First-principles data

According to PBEsol, for the best-conducting or the mean polarisation, Ba4Mo8N17 in P312 (wavelength: 555, thickness: 200) (remark: above a zero of ε1 at 0.24 eV that is too damped to count) has an energy of the lowest plasmon for the best-conducting or the mean polarisation of 12.06 eV.